Crystal, Symmetry, System, Method, Remark, Result
monoclinic ZrO2, "P21/c, No. 14", "Ir at the Zr position, charge 0, spin 1/2, about C1 symmetry, nucleus: O with 1 Ir at 2.12 Å and 3 Zr at 2.18 to 2.41 Å, 2.12 Å from the atom with the most spin", DD-PBE0 on HSE06 geometries, -, isotropic ¹⁷O hyperfine coupling a -4.13 MHz; axial ¹⁷O hyperfine coupling b (A∥ = a + 2b) -4.21 MHz; quadrupole coupling eQVzz/h of ¹⁷O -4.25 MHz; net spin on the atom (in its Voronoi cell) 0.022 electrons
MnP-type NiSi with Ti substituted on Ni sites at the (111) twin boundary, -, 1 solute atom per 1.14 nm², RPBE, not checked against measurements, segregation energy from a substitutional site in bulk NiSi (negative if bound) (most stable site) -1.31 eV
O vacancy near the interface of monoclinic-phase HfO2(001) on an amorphous SiO2 layer, -, "0.5 Å into the monoclinic HfO2 from interface 2, total charge +2, reaction: H in the O vacancy + H on a nearby anion → the vacancy + H2", HISS, "one path at one site in one model; an end point may not be fully relaxed; more than one step, with one saddle converged; not checked against measurements", reverse barrier 0.83 eV
corundum (Al2O3), -, "interstitial Ir, charge -2, spin 1/2, about C1 symmetry, nucleus: Al with 4 O at 1.78 to 1.92 Å and 1 Ir at 2.21 Å, 2.21 Å from the atom with the most spin", r2SCAN on HSE06 geometries, "a lower, rearranged state exists", quadrupole coupling eQVzz/h of ²⁷Al -18.6 MHz; net spin on the atom (in its Voronoi cell) -0.003 electrons
bare Al(111), -, "ordered monolayer of the alkyne C20H38 (R-C≡CH → RCC* + ½ H2, R = octadecyl), 3.63 molecules per nm², 1 per cell", optB88-vdW on rev-vdW-DF2 geometries, this kind of calculation missed its lab check; such changes were mostly too negative; noisy by about 0.05 eV; a thicker slab binds a little more weakly, change in work function on coating -1.16 eV
gaseous Se(NH2)(OtBu), -, name: amido(tert-butoxo)selenium, B2GP-PLYP-D3(BJ)//ωB97X-D3(BJ), not checked against measurements, vertical ionization energy 8.39 eV; adiabatic ionization energy 7.75 eV; adiabatic electron affinity 0.23 eV; anion vertical detachment energy 2.35 eV
uncovered (100) face of copper, -, "Zr atom (bonded to 4 Cl, and to 5 Cu of the surface) of intact adsorbed ZrCl4, 0.99 nm⁻² coverage", r2SCAN ΔSCF on r2SCAN+rVV10 geometries, not checked against measurements; less sure for a transition metal in a compound, "core-level Zr 3d5/2 binding-energy shift (relative to Zr bonded to 4 Cl in gaseous ZrCl4, after adding the adsorbate-free surface's work function) -4.21 eV; initial-state part of the Zr 3d5/2 shift (relative to Zr bonded to 4 Cl in gaseous ZrCl4, after adding the adsorbate-free surface's work function) -0.78 eV; final-state (screening) part of the Zr 3d5/2 shift (relative to Zr bonded to 4 Cl in gaseous ZrCl4, after adding the adsorbate-free surface's work function) -3.43 eV"
amorphous In-Ga-Zn oxide (In:Ga:Zn = 10:1:1), -, defect-free, LAK on r2SCAN geometries, such values missed their lab check; a learned potential made the glass, mean size of the quadrupole coupling C_Q of ⁶⁷Zn (highest of 7 quenched samples) 27.9 MHz; scatter (1σ) of the mean size of the quadrupole coupling C_Q of ⁶⁷Zn (over 7 quenched samples) 4.2 MHz; mean size of the quadrupole coupling C_Q of ⁷¹Ga (mean over 7 quenched samples) 14.7 MHz; mean size of the quadrupole coupling C_Q of ⁷¹Ga (lowest of 7 quenched samples) 11.9 MHz; mean size of the quadrupole coupling C_Q of ⁷¹Ga (highest of 7 quenched samples) 17.0 MHz; scatter (1σ) of the mean size of the quadrupole coupling C_Q of ⁷¹Ga (over 7 quenched samples) 2.0 MHz
amorphous InZnO_x (In/Zn = 1/2), -, "Zn atom (bonded to 5 O; 3.51 Å from the defect) at interstitial H (charge -1; as H on metal; nearest metals Zn at 1.6 Å, In at 1.8 Å, Zn at 2.3 Å, Zn at 3.3 Å and In at 3.4 Å)", r²SCAN, "not checked against measurements; a learned potential made the glass; usually not the lowest form at this charge; without the cell's charged background, about 0.2 eV higher per unit of positive charge; with the core hole its sign may differ", initial-state Zn 1s binding-energy shift (relative to its element's mean in the defect-free film) -0.03 eV; initial-state Zn 1s binding-energy shift (relative to the same atom without the defect) 0.07 eV
amorphous oxide with a metal composition of In:Ga:Zn = 3:2:1, -, "Ga atom (bonded to 5 O at 1.81 to 2.09 Å), non-defective cell, melt-quench realization 4", r²SCAN, such values missed their lab check; a learned potential made the glass, quadrupole coupling C_Q of ⁷¹Ga -25.8 MHz; field-gradient asymmetry η 0.24
amorphous oxide with a metal composition of In:Ga:Zn = 1:4:1, -, "Ga atom (bonded to 4 O; 3.42 Å from the defect) at an O vacancy holding one H (charge -1; as H on metal; the missing O was bonded to 1 In, 2 Ga and 1 Zn; nearest metals Ga at 1.7 Å, Zn at 2.1 Å, In at 2.3 Å, Ga at 2.6 Å and Ga at 3.4 Å)", r²SCAN, "not checked against measurements; a learned potential made the glass; metals trap two of the electrons, and in HSE06 such forms are almost never as stable as charge +1; includes a lasting rearrangement of the glass; without the cell's charged background, about 0.2 eV higher per unit of positive charge; with the core hole its sign may differ", initial-state Ga 1s binding-energy shift (relative to its element's mean in the defect-free film) -0.34 eV; initial-state Ga 1s binding-energy shift (relative to the same atom without the defect) 0.00 eV
alpha-cristobalite SiO2 (101) surface carrying 4.9 × 10¹⁴ single silanols/cm², -, "band of the Si-O stretch of OH bonded to Si (the higher in wavenumber of 2 such; one mode per cell) at the reacting site after the step O-Ru(EtCp)* + N2H4 → O-Ru(NHNH2)* + EtCpH (earlier: Ru(EtCp)(dmpd) binds at O-H and loses dmpd as Hdmpd; dmpd = 2,4-dimethylpentadienyl), computational cell 1.6 nm² in area", rev-vdW-DF2, such values missed their lab check in r2SCAN+rVV10; the product may have lower forms, harmonic wavenumber 958 cm-1
amorphous In-Ga-Zn oxide (In:Ga:Zn = 3:1:2), -, "O atom (neighbours Zn at 1.99 Å (which has 4 O), In at 2.14 Å (6 O), In at 2.23 Å (6 O), In at 2.25 Å (5 O)), defect-free, quenched sample 5, 1 eV broadening, energy scale calibrated to ZnO's measured peak", r2SCAN with a full core hole, such values missed their lab check; a learned potential made the glass, onset of the O K-edge absorption (where the cross-section reaches 0.25 Mb) 531.58 eV; centroid of the O K-edge absorption (over 528 to 548 eV) 538.47 eV; peak energy of the O K-edge absorption (1st of 3 peaks) 533.2 eV; peak energy of the O K-edge absorption (2nd of 3 peaks) 537.9 eV; peak energy of the O K-edge absorption (3rd of 3 peaks) 546.6 eV
amorphous phase of GeSe2, -, "reaction Ge-Se + NH3 → Ge-NH2 + H-Se of one molecule with one Ge-Se bond, single reaction site picked for a low TS: breaking bond 2.37 Å, first shell of attacked Ge 4 Se, first shell of leaving Se 2 Ge, angle at leaving atom 101°", r2SCAN+rVV10, this method missed its lab check on reaction energies; a learned potential made the glass, "free energy of reaction (each gas at 1 bar, 25 °C) 0.59 eV; free energy of reaction (each gas at 1 bar, 400 °C) 1.11 eV; free energy of reaction (each gas at 1 bar, 900 °C) 1.73 eV"
amorphous In-Ga oxide (In:Ga = 1:2), -, "Ga atom (bonded to 4 O; 3.96 Å from the defect) at an O vacancy (charge +2; the missing O was bonded to 1 In and 2 Ga; nearest metals In at 2.4 Å, Ga at 2.5 Å, Ga at 2.6 Å, Ga at 2.8 Å and Ga at 3.2 Å)", HSE06 on r2SCAN geometries, such values missed their lab check; a learned potential made the glass; includes a lasting rearrangement of the glass, quadrupole coupling C_Q of ⁷¹Ga 18.7 MHz
iridium at the [1-10] tilt Σ3 (112) symmetric coincidence-site-lattice grain boundary in BCC Mo, -, 1 solute atom per 0.73 nm², RPBE, the same calculation in r2SCAN missed its lab check, segregation energy from a substitutional site in bulk Mo (negative if bound) (most stable site) -0.54 eV